First-principles data

Pt5ScCa2B2 (P4/mbm, No. 127) by r2SCAN → volume 16 A^3/atom